{"formula": "hexagonal wurtzite Al0.67Sc0.33N(0001) slab between the Ti-terminated (111) surfaces of two TiN electrodes shorted together", "case": "8 cation planes thick, ordered alloy with zigzag chains of the rarer cation, rock-salt TiN strained to fit the film, single domain, with In in place of all the outermost cations at its top interface, polarized toward the top interface", "xc": "r²SCAN+rVV10", "remark": "the same calculation in HSE06 missed its lab check; the electrode is strained by up to 5.6%; an interface reacted", "electron barrier (interface that the polarization points away from) [eV]": 0.49, "electron barrier (interface that the polarization points toward) [eV]": 1.16, "hole barrier (interface that the polarization points away from) [eV]": 2.73, "hole barrier (interface that the polarization points toward) [eV]": 2.06}
{"formula": "a shorted capacitor of polar (Pca21) Hf0.5Zr0.5O2 (111) between Ru(0001) electrodes", "case": "6 cation planes thick, ordered alloy, hcp Ru strained to fit the film, abrupt single-domain model, polarization counted from cubic fluorite, with Ta in place of the metal of the electrode's first plane at its top interface, polarized toward the top interface", "xc": "RPBE on r²SCAN+rVV10 geometries", "remark": "the same calculation in HSE06 missed its lab check; the film became distorted at an interface", "electron barrier (interface that the polarization points away from) [eV]": 1.57, "electron barrier (interface that the polarization points toward) [eV]": 1.08, "hole barrier (interface that the polarization points away from) [eV]": 2.56, "hole barrier (interface that the polarization points toward) [eV]": 3.05}